DFT results

Ga₂SSe₂ [Imm2], +2% isotropic strain within the (001) plane
functional: HSE
calculated minimum direct energy gap: 2.395 eV

YbNi₂Si₂ [I4/mmm]
functional: r²SCAN
remark: without LO-TO splitting
highest Γ-point phonon frequency: 378 cm-1

MgZn₅S₂Se₄ [Cm]
functional: HSE
calculated minimum direct energy gap: 2.729 eV

KCu₃Se₂ [P3̄m1]
functional: HLE17
me*: 0.77 mₑ